Simulation summary

With HSE06-D3(BJ)//r²SCAN+rVV10 with a ωB97M-V cluster correction, we obtain for the etch step (*O)3SiF + HCl(g) → (*O)2SiClF + *OH (HCl breaking the Si-O back bond) on α-cristobalite SiO2(101) with a surface NH2 density of 4.9 nm⁻² (1.63 nm² cell) (remark: r2SCAN+rVV10 missed its lab check on barriers; the surface is metastable, as it has a lower form) a TS energy relative to isolated reactants of 1.11 eV and a reverse activation energy of 0.42 eV.